We ran DFT-r2SCAN on the 12 In atoms in amorphous InGaZnO_x (In/Ga/Zn molar ratio 1/4/1) (quenched sample no. 4, free of defects) (remark: not checked against measurements; a learned potential made the glass) and found that its initial-state In 1s core-electron binding energy (CEBE) relative to the mean of all In atoms, averaged across the 3 with bonds to 5 O is -0.02 eV and its initial-state In 1s core-electron binding energy (CEBE) relative to the mean of all In atoms, averaged across the 9 with bonds to 6 O is 0.01 eV.